Computed values

| formula | case | method | on-site force constant of Au along the softest direction [eV/Å²] | intermediate principal on-site spring constant k_mid of gold [eV/Å²] | on-site IFC of Au (stiffest axis) [eV/Å²] |
|---|---|---|---|---|---|
| bixbyite In2O3 | Au at the In position, S6 site of the In sublattice, net charge +2 | HSE06 | 38.8 | 50.0 | 50.0 |